ordered LiTa₀.₅Nb₀.₅O₂ [#187], 1/1 SL / DFT-PBEsol / crystal density 7.755 g/cm³ / mean nearest-neighbour (NN) spacing 2.110 Å / cell length a 2.889 Å / unit-cell edge length c 10.42 Å / mean interatomic distance between niobium and its 6 nearest neighbouring atoms 2.125 Å / mean interatomic distance between tantalum and its 6 nearest neighbouring atoms 2.133 Å
TaHfMo₄ [#164] / GAM / DOS near E_F (about ±0.2 eV) 0.834 states/eV per atom